O<sub>9</sub>Sc<sub>4</sub>Sr<sub>3</sub> (#146) was studied in r2SCAN meta-GGA, where its E<sub>hull</sub> (compound itself excluded from the hull) equals 27 meV/atom and its cohesive energy E<sub>c</sub> equals 6.48 eV atom⁻¹. Within r2SCAN meta-GGA, LaGaTe2 (R-3m) is found to have a modulus of rigidity of 19 GPa and a Young's modulus of 47 GPa. O<sub>7</sub>Ti<sub>2</sub>Zn<sub>3</sub> (#36) was studied in r2SCAN meta-GGA, where its volume per atom equals 10.2 Å^3/atom. Mg<sub>11</sub>O<sub>26</sub>V<sub>6</sub> (#2) was studied in r2SCAN+U, where its modulus of rigidity equals 50 GPa and its Young's modulus equals 127 GPa. Within Boltzmann equation in r2SCAN, fergusonite praseodymium orthoniobate is found to have a fraction of the phonon thermal conductivity carried by interband tunneling at 300 K (r2SCAN BTE) of 11.34 %, a ratio of maximum to minimum directional lattice thermal conductivity at 300 K from the Boltzmann transport equation with the r2SCAN functional of 1.44, a smallest principal value of the lattice thermal conductivity tensor at 300 K from the Boltzmann transport equation with r²SCAN of 2.95 W/m-K, an average relative linewidth ⟨Γ/ω⟩ at 300 K from the r2SCAN phonon Boltzmann equation of 2.72 % and an isotropic average of the lattice thermal conductivity at 300 K at the r2SCAN level of 3.62 W/m-K. BrIn<sub>5</sub>Se<sub>5</sub> (#31) was studied in r2SCAN meta-GGA, where its calculated Kane parameter E<sub>p</sub> for the transition across the lowest direct bandgap equals 0.32 eV. Within r2SCAN+rVV10, SnV4O12 (C2/c) is found to have a heat of formation of -2.37 eV atom⁻¹. Mn<sub>3</sub>NbTi<sub>3</sub> (#187) was studied in r2SCAN meta-GGA, where its theoretical density equals 6.26 g cm⁻³, its E<sub>hull</sub> (compound itself excluded from the hull) equals 38 meV/atom, its cohesive energy E<sub>c</sub> equals 4.38 eV atom⁻¹ and its density of states at the Fermi level equals 0.86 per eV per atom. As<sub>2</sub>LuNi<sub>4</sub> (#136) was studied in r2SCAN meta-GGA, where its volume per atom equals 13.5 Å^3/atom. Within r2SCAN meta-GGA, Bi<sub>2</sub>KO<sub>6</sub>Sr (#121) is found to have a net magnetic moment μ of 0.00 μ_B/atom. Within r2SCAN+DMFT at 600 K with a fixed double counting, paramagnetic, with an assumed rate for phonons, Co<sub>9</sub>Sc<sub>2</sub>Zr (#166) (remark: with mostly assumed scattering) is found to have a ρ(T = 600 K) calculated within DMFT of 72 μΩ cm. Within r2SCAN, for the best-conducting or the mean polarisation, SbSc<sub>2</sub>Sn (#63) (remark: above a zero of ε1 at 0.69 eV that is too damped to count) is found to have a ħω_p of the lowest plasmon (most conductive polarisation or polarisation average) of 15.00 eV. Within r2SCAN meta-GGA, the (101) surface of HoScOs (Pnma) is found to have a specific surface energy of 1.29 J m⁻². BaTi<sub>2</sub>O<sub>5</sub> (BT2) (#62) was studied in r2SCANh, where its net magnetic moment μ equals 0.00 μ_B/atom. IrMn<sub>2</sub> (#65) was studied in r2SCAN meta-GGA, where its theoretical density equals 12.13 g cm⁻³, its E<sub>hull</sub> (compound itself excluded from the hull) equals -21 meV/atom, its cohesive energy E<sub>c</sub> equals 4.95 eV atom⁻¹ and its density of states at the Fermi level equals 0.26 per eV per atom. alpha-O<sub>5</sub>TiY<sub>2</sub> was studied in r2SCAN meta-GGA, where its smallest energy separation to the next band among states near the valence band maximum equals 0.00 eV, its minimum eigenvalue of the hole effective-mass tensor equals 1.37 m₀, its splitting between the spin-up and spin-down valence band maxima equals 0.00 eV and its splitting between the top two valence bands at the VBM equals 0.02 eV. pyrite-type MgSe<sub>2</sub> (#205) was studied in G0W0 with the Bethe-Salpeter equation (from r2SCAN), where its lowest direct exciton energy (G0W0+BSE) equals 3.14 eV and its calculated exciton binding energy included in the optical gap equals 0.30 eV. Be<sub>3</sub>Te<sub>4</sub>Zn (#215) was studied in r2SCAN meta-GGA, where its heat of formation equals -0.47 eV atom⁻¹. chalcopyrite magnesium germanium diarsenide was studied in strained cells' levels (r2SCAN, without spin-orbit coupling), where its hole deformation potential equals 1.9 eV. InRhSc<sub>2</sub> (#225) was studied in r2SCAN meta-GGA, where its theoretical density equals 6.60 g cm⁻³, its E<sub>hull</sub> (compound itself excluded from the hull) equals 134 meV/atom, its cohesive energy E<sub>c</sub> equals 4.66 eV atom⁻¹ and its density of states at the Fermi level equals 0.55 per eV per atom. CsNdTe<sub>3</sub>Zn (#63) was studied in HSE06 hybrid DFT (remark: 4f levels left out), where its calculated band gap equals 2.10 eV. Within r2SCAN+rVV10, the (01-18) surface of In4Se3S (R3m) (remark: may be polar) is found to have a specific surface energy of 0.51 J m⁻². HfTa<sub>2</sub> (#194) was studied in r2SCAN meta-GGA, where its width of the photon-energy interval showing hyperbolic behaviour equals 0.00 eV, its chroma √(a*² + b*²) equals 2, its lightness L* equals 79.9, its a* value equals 1, its CIE 1976 colour parameter b* equals -2 and its smallest eigenvalue of the plasma frequency tensor equals 2.86 eV. Y2SbSe (Pmmn) was studied in r2SCAN, for the best-conducting or the mean polarisation (remark: above a zero of ε1 at 1.43 eV that is too damped to count), where its ħω_p of the lowest plasmon (most conductive polarisation or polarisation average) equals 15.42 eV.